Simulation summary

1. KRuSe2 (C2/c): r²SCAN D_calc 4.53 g cm⁻³, formation energy ΔE_cp relative to the most competing phases 102 meV per atom, cohesive energy of the solid 3.73 eV/atom, D(E_F) 0.22 per eV per atom
2. LiAgB2O4 (P21): r2SCAN+rVV10 D_calc 4.13 g cm⁻³, formation energy ΔE_cp relative to the most competing phases 58 meV per atom, cohesive energy of the solid 5.70 eV/atom
3. CrNi2H2 (P-3m1), no spin: r²SCAN D_calc 7.85 g cm⁻³, cohesive energy of the solid 3.39 eV/atom, D(E_F) 0.748 per eV per atom
4. Ca2Zr5O12 (P1): GGA-PBE D_calc 4.93 g cm⁻³, cohesive energy of the solid 7.15 eV/atom
5. Na2S2O6 (P21/c): GGA-PBE D_calc 1.87 g cm⁻³, formation energy ΔE_cp relative to the most competing phases 32 meV per atom, cohesive energy of the solid 4.26 eV/atom
6. TiVO4 (C2221): r2SCAN+U D_calc 4.01 g cm⁻³, formation energy ΔE_cp relative to the most competing phases 25 meV per atom
7. KFeO2 (P3121): r2SCAN+U D_calc 3.31 g cm⁻³, formation energy ΔE_cp relative to the most competing phases 36 meV per atom
8. CsAgO2 (Cmcm): r²SCAN D_calc 4.65 g cm⁻³, formation energy ΔE_cp relative to the most competing phases -28 meV per atom
9. CsHoS2 (I4/mcm): r2SCAN+rVV10 D_calc 4.75 g cm⁻³, formation energy ΔE_cp relative to the most competing phases 266 meV per atom
10. KCaBi (Pnma): r²SCAN D_calc 4.20 g cm⁻³, formation energy ΔE_cp relative to the most competing phases -64 meV per atom, cohesive energy of the solid 2.62 eV/atom
11. V2CoB6 (P6/mmm): GGA-PBE D_calc 5.37 g cm⁻³, formation energy ΔE_cp relative to the most competing phases 141 meV per atom, cohesive energy of the solid 6.37 eV/atom, D(E_F) 0.61 per eV per atom
12. MnPb8O (P3m1): r²SCAN D_calc 10.51 g cm⁻³, formation energy ΔE_cp relative to the most competing phases 74 meV per atom, cohesive energy of the solid 3.17 eV/atom, D(E_F) 0.39 per eV per atom
13. TlCu2Te2 (I4/mmm): r2SCAN+rVV10 D_calc 8.03 g cm⁻³, formation energy ΔE_cp relative to the most competing phases -28 meV per atom, cohesive energy of the solid 3.31 eV/atom, D(E_F) 0.33 per eV per atom
14. Ti6BiSb (Pmna): GGA-PBE D_calc 7.02 g cm⁻³, formation energy ΔE_cp relative to the most competing phases 11 meV per atom, cohesive energy of the solid 4.87 eV/atom, D(E_F) 1.76 per eV per atom
15. CoCr4VS8 (P2/m): r²SCAN D_calc 4.11 g cm⁻³, formation energy ΔE_cp relative to the most competing phases 31 meV per atom, cohesive energy of the solid 4.37 eV/atom
16. Li2TlLaO4 (I-42m): r²SCAN D_calc 6.72 g cm⁻³
17. Pb2MnSiO6 (R3): r2SCAN+U D_calc 6.32 g cm⁻³, formation energy ΔE_cp relative to the most competing phases 47 meV per atom
18. Sc2SbAsO6 (R3): rev-vdW-DF2 D_calc 4.10 g cm⁻³, formation energy ΔE_cp relative to the most competing phases 50 meV per atom
19. Sr2MnTiO6 (Fm-3m): r2SCAN+U D_calc 5.44 g cm⁻³
20. Sr2BC2N(CN2) (R3m): r²SCAN D_calc 2.68 g cm⁻³, formation energy ΔE_cp relative to the most competing phases 283 meV per atom, cohesive energy of the solid 5.80 eV/atom
21. Pm6O8(O2) (C2/m): r²SCAN D_calc 7.13 g cm⁻³, formation energy ΔE_cp relative to the most competing phases 86 meV per atom
22. LaGaAlH (I41md): r²SCAN D_calc 5.48 g cm⁻³, formation energy ΔE_cp relative to the most competing phases -26 meV per atom, cohesive energy of the solid 3.84 eV/atom, D(E_F) 0.01 per eV per atom
23. K2Ni2O3 (I4/mmm): r²SCAN D_calc 2.69 g cm⁻³, formation energy ΔE_cp relative to the most competing phases 262 meV per atom, cohesive energy of the solid 3.84 eV/atom
24. LuAlO3 (Imma): r²SCAN D_calc 8.37 g cm⁻³, formation energy ΔE_cp relative to the most competing phases 57 meV per atom, cohesive energy of the solid 6.85 eV/atom; vs lab value: LuAlO3 (perovskite, Pnma): density 8.34 g/cm³ (single crystal)